compound; space group; functional; calculated absorption onset relative to the band gap [eV]; direct absorption onset at α = 10 μm⁻¹ [eV]; α at 589 nm (direct transitions only) [per μm]; photovoltaic efficiency limit of a 0.5 μm film from direct optical transitions [%]
BaCuSb; I41md; r2SCAN+rVV10 shifted to the HSE06 gap; 0.19; 1.66; 36; 21.8